Simulation summary

AlBaGeF (P4/nmm) was studied in r2SCAN, where its ε′(633 nm) equals 12 and its imaginary dielectric function ε_2(633 nm) equals 1.9.
BaY2Zn6 (P6/mmm) was studied in r2SCAN, where its worst-axis ρ_0λ equals 19.2 ×10⁻¹⁶ Ω m².
Within r2SCAN, Zn₅Pd₄Nb (P4/mmm) is found to have an occupation n_4d per Nb atom of 4.7, a normalized first moment of the occupied Nb 4d projected density of states about E_F of -1.88 eV, an occupation n_4d per Pd atom of 9.6, a normalized first moment of the occupied Pd 4d projected density of states about E_F of -3.29 eV, an occupation n_3d per Zn atom of 10 and a normalized first moment of the occupied Zn 3d projected density of states about E_F of -7.41 eV.
Within r2SCAN, La₃SbO₄Cl₄ (Pmm2) is found to have a heat of formation of -2.97 eV per atom.
Within r2SCAN+U, AcCo₃Tl₂F₁₂ (R3̄) is found to have a net spin moment of 0.56 μB per atom.
Within r2SCAN+rVV10, Y₈Te₄SeS₃ (R3̄m) is found to have a heat of formation of -1.91 eV per atom.
Tl₃FrCl₈ (P3̄m1) was studied in r2SCAN+rVV10, where its occupation n_6s per Tl atom equals 1.3, its Tl 6s-band center vs. VBM (occupied states) equals -4.06 eV, its occupation n_6p per Tl atom equals 1.1, its occupation n_3p per Cl atom equals 5.4 and its Cl 3p-band center vs. VBM (occupied states) equals -1.11 eV.
C₁₀H₁₅CaNO₉P₂ (P1̄) was studied in r2SCAN+rVV10, where its hole density-of-states effective mass equals 11 mₑ, its 300 K effective density of valence-band states N_V equals 8.8e+20 cm⁻³ and its splitting of the top two valence bands equals 0.01 eV.
Au₂Mg (Cmcm) was studied in r2SCAN, where its occupation n_5d per Au atom equals 9.8 and its normalized first moment of the occupied Au 5d projected density of states about E_F equals -4.86 eV.
Within r2SCAN, Zr2GaP (Cmcm) is found to have an elastic stiffness C11 of 198 GPa, an elastic stiffness C12 of 56.9 GPa, an elastic stiffness C13 of 122 GPa, an elastic stiffness C22 of 296 GPa, an elastic stiffness C23 of 50.2 GPa and an elastic stiffness C33 of 206 GPa.
Au5Zn5Al2 (R-3m) was studied in r2SCAN, where its unscreened Drude plasma energy equals 6.98 eV, its minimum unscreened plasma energy over polarizations equals 5.57 eV, its energy of the lowest plasmon mode equals 12.33 eV, its Q_LSP (−ε′/ε″) at 633 nm equals 0.80, its total solar absorptance of an opaque surface equals 23 % and its luminous transmittance T_lum for a 10 nm thin film equals 17 %.
ScLiO₂ (I4₁/amd) was studied in r2SCAN, where its splitting of the top two valence bands equals 0.00 eV.
Ga₁₁ZnZrHf₃ (P4mm) was studied in r2SCAN, where its ħω_p equals 4.49 eV, its RMS Fermi velocity equals 7.56 ×10⁵ m/s, its bulk resistivity × electron mean free path equals 20.1 ×10⁻¹⁶ Ω m², its minimum plasma energy ħω_p equals 3.17 eV, its largest principal plasma frequency equals 5.03 eV and its ρλ along the most favorable axis equals 16.1 ×10⁻¹⁶ Ω m².
Sn₂Ga₃CoLa₃ (P6̄2m) was studied in r2SCAN, where its heat of formation equals -0.61 eV per atom.
KC₃O₄N₃ (C2/m) was studied in r2SCAN, where its electron effective mass m* equals 1.60 mₑ.
AlGa₂MgBa (I4̄m2) was studied in r2SCAN, where its EFG tensor eigenvalue V_zz for Ba equals 5.61 ×10²¹ V/m², its asymmetry parameter of the electric field gradient at Ba equals 0.00, its magnitude of e²qQ/h at the Ba site equals 32.0 MHz, its frequency of the uppermost Ba NQR line equals 16.0 MHz, its EFG tensor eigenvalue V_zz for Mg equals -1.09 ×10²¹ V/m² and its asymmetry parameter of the electric field gradient at Mg equals 0.00.